Mo2SeTe3 [Pm], -3% uniaxial strain along [100]; HSE06+D3(BJ); theoretical bandgap: 0.0 eV
alpha-O [C2/m], at 1.5 GPa; sX-LDA; theoretical bandgap: 5.8 eV
Sr$_{2}$ZnO$_{2}$Br$_{2}$ [C2/m]; HLE16; theoretical bandgap: 5.1 eV
NbPtAg4 [F-43m], on the lattice of NbPtCu4; HSE06 hybrid DFT; theoretical bandgap: 0.0 eV